{"formula": "La3Rh4Al2", "sg": "C2/m", "xc": "r²SCAN", "elastic constant C44 [GPa]": 9.6, "elastic constant C55 [GPa]": 28.7, "elastic constant C66 [GPa]": 14.3, "elastic constant C15 [GPa]": -2.7, "elastic constant C25 [GPa]": -5.3, "elastic constant C35 [GPa]": 15.1}
{"formula": "Y2Al3", "sg": "Immm", "xc": "r²SCAN", "d_NN(Al–Al) [Å]": 2.63, "minimum Y–Al interatomic distance [Å]": 3.14}